LAK on r2SCAN geometries predicts that a Zn atom (bonded to 4 O; 3.66 Å from the defect) at interstitial H (charge +1; as a hydroxyl; nearest metals In at 2.6 Å, In at 2.6 Å, In at 2.8 Å, Ga at 3.3 Å and In at 3.3 Å) in a-InGaZnO₄ (remark: such values missed their lab check; a learned potential made the glass) has a ⁶⁷Zn quadrupolar coupling constant C_Q of -29.8 MHz.